DFT results

ScTaC2 (R-3m), +0.8% biaxial strain in the (0001) plane by DFT (PBEsol) (remark: without LO-TO splitting) => maximum zone-center phonon frequency (no LO-TO splitting) 706 cm-1
TaZr2GeO8 (P-4m2) by MACE-MPA-0 (machine-learned potential) => lowest zone-centre optic mode frequency (negative when imaginary) -108.2 cm-1
zinc manganese sulfide (ZnMn2S4) (Fd-3m) by DFT (PBEsol) => mean density of states in a window of roughly ±0.4 eV centred on EF 0.566 states/eV per atom, near-EF spin polarization -74.71 %, maximum site-projected spin moment 1.921 μB
GeSb2SeTe3, sheet, biaxial strain ε∥ = -0.5% by DFT (PBEsol) => strain energy Es 0.419 meV atom⁻¹, average in-plane stress (tensile positive) -0.596 N/m